## Sb4O5 (Imm2, no. 44), gap: HSE06, wavelength: 589, thickness: 500
r²SCAN with spin-orbit coupling, by independent particles and with the shift to HSE06's gap, at 589 nm results
index of refraction at λ = 589 nm with spin–orbit interaction (if hν is below the direct bandgap): 2.30
birefringence at 589 nm (if below the direct band gap, with SOC): 0.008